Computed values

With r2SCAN, we obtain for Ti16N21 (C2/m) a volume of 11 Å³ per atom.